{"compound": "HexSH adsorbed on amorphous SiO2 with 4.1 OH per nm²", "system": "coverage 0.69 per nm², intact", "method": "ωB97M-V//r2SCAN+rVV10", "remark": "the same calculation in r2SCAN+rVV10 missed its lab check; one small patch, and a learned potential made the glass; the surface is metastable, as it has a lower form", "ΔE_ads (negative means binding) [eV]": -1.06}
{"compound": "P(OMe)3 adsorbed on hydroxylated α-Al2O3(0001), with 15.3 bridging OH per nm²", "system": "associative (non-dissociative) adsorption at 0.73 nm⁻²", "method": "HSE06-D3//r2SCAN+rVV10", "remark": "not checked against measurements", "ΔE_ads (negative means binding) [eV]": -0.89}